Calculated properties

r2SCAN+rVV10 run on ClF3 adsorbed on bare bixbyite In2O3(111), coverage 0.56 per nm², intact (remark: partly dissociated, with a bond stretched by over 18%; at best metastable, as a reacted form is lower in r2SCAN+rVV10) finished: closest bonding distance of adsorbate F to surface In = 2.13 Å, closest bonding distance of adsorbate Cl to surface O = 1.91 Å, largest Cl-F bond length change upon adsorption = 0.385 Å
r2SCAN+rVV10 run on XeF2 adsorbed on a clean amorphous InGaZnO4 surface, molecular adsorption, coverage 0.86 nm⁻² (remark: one small patch, and a learned potential made the glass; at best metastable, as a reacted form is lower in r2SCAN+rVV10) finished: closest bonding distance of adsorbate F to surface In = 2.38 Å, closest bonding distance of adsorbate F to surface Ga = 2.12 Å, largest Xe-F bond length change upon adsorption = 0.050 Å